Calculated properties

r2SCAN+rVV10 predicts that WHf3Se8 [Pmm2] has a DOS within ~0.4 eV of EF of 0.328 states/eV per atom.
PBEsol predicts that a neutral V_{C} center (site 1 of 5) in Al4C5HfZr [R3m, no. 160] (supercell of 33 atoms) has a DOS within ~0.4 eV of EF of 0.147 states/eV per atom.
PBE gives CHfNTa [P1, no. 1] a DOS within ~0.4 eV of EF of 0.252 states/eV per atom.
r2SCAN gives Si8TaTiZr2 [C222, no. 21] a DOS within ~0.4 eV of EF of 0.239 states/eV per atom.
LAK gives a Cu_{Co} center in MnP-type CoP (1 out of 16) a DOS within ~0.4 eV of EF of 0.463 states/eV per atom.
PBE predicts that L12 Fe3Ni [Pm-3m, no. 221] has a DOS within ~0.4 eV of EF of 1.199 states/eV per atom, a spin polarization near the Fermi level of -44.41 %, a maximum site-projected spin moment of 2.553 μ_B, a Drude plasma energy ħω_p averaged over directions of 5.953 eV and a ρ × λ (directional average) of 6.287 10⁻¹⁶ Ω m².
PBE predicts that TaSiAs [P4/nmm] (under +1% of biaxial strain in the (001) plane) has a DOS within ~0.4 eV of EF of 0.244 states/eV per atom.
PBE predicts that a neutral As vacancy in rock-salt ScAs [Fm-3m] (32-atom cell) has a DOS within ~0.4 eV of EF of 0.263 states/eV per atom.
PBEsol gives an atomically thin sheet of STe3TiW a DOS within ~0.4 eV of EF of 0.572 states/eV per atom and a mixing enthalpy ΔH_mix with respect to W2Te3S and Ti2Te3S in the same 2D structure of 21.67 meV per atom.
PBE gives a Ti_{Hf} center in HfN4NbTa2 [P-6m2, no. 187] (1 out of 4) a DOS within ~0.4 eV of EF of 0.256 states/eV per atom.
PBEsol gives a Fe_{Al} center (next to 9 Al and 4 Rh) in Al6CuRh [P4/mmm, no. 123] (1 out of 24) (remark: doubtful) a DOS within ~0.4 eV of EF of 0.446 states/eV per atom.
WC gives a B_{Si} center (site 4 of 4) in C5MoSi4 [P3m1, no. 156] (1 out of 16) a DOS within ~0.4 eV of EF of 0.198 states/eV per atom.
LDA predicts that Pd2Pt [I4/mmm, no. 139] (remark: doubtful) has a DOS within ~0.4 eV of EF of 1.597 states/eV per atom.
PBEsol predicts that a neutral V_{B} center in B4W [Immm, no. 71] (biaxially strained by +1.5% in the (001) plane, cell of 40 atoms) has a DOS within ~0.4 eV of EF of 0.185 states/eV per atom.
PBEsol predicts that a substitutional vanadium impurity at the titanium site in HfSi8Ti2Zr [Cm, no. 8] (1 out of 4) has a DOS within ~0.4 eV of EF of 0.352 states/eV per atom.
r2SCAN gives a neutral Pt_{Bi} center in BiPdPtSb [P3m1, no. 156] (supercell of 36 atoms) (remark: doubtful: the average over energy may be far from the value at the Fermi level itself, and can even change the other way) a DOS within ~0.4 eV of EF of 0.530 states/eV per atom.
PBEsol predicts that a Zr_{Ti} center in gamma-AlTi (6.25% Zr doping) has a DOS within ~0.4 eV of EF of 0.867 states/eV per atom.
PBE+D3(BJ) gives Ti3MoW2Se12 [P-62m] (remark: doubtful: the average over energy may be far from the value at the Fermi level itself, and can even change the other way) a DOS within ~0.4 eV of EF of 0.313 states/eV per atom.
PBEsol gives MgCu2-type HfMo2 a DOS within ~0.4 eV of EF of 0.569 states/eV per atom.
PBE predicts that an O_{H} center in delta-H2Ti (1 out of 16) has a DOS within ~0.4 eV of EF of 0.449 states/eV per atom.
PBE+D3(BJ) gives a neutral V_{Mo} center in MoSe4Ta [P-6m2, no. 187] (biaxially strained by -0.75% in the (0001) plane, cell of 24 atoms) a DOS within ~0.4 eV of EF of 0.701 states/eV per atom.
PBEsol predicts that a neutral V_{Mg} center in GaMg2Ni3 [R-3m, no. 166] (supercell of 24 atoms) has a DOS within ~0.4 eV of EF of 0.605 states/eV per atom.
AM05 predicts that Re2Ti [P63/mmc, no. 194] has a DOS within ~0.4 eV of EF of 1.115 states/eV per atom.
vdW-DF2 predicts that a Fe_{W} center in a sheet of S2Se2VW (16.7% Fe doping) (remark: doubtful) has a DOS within ~0.4 eV of EF of 0.392 states/eV per atom.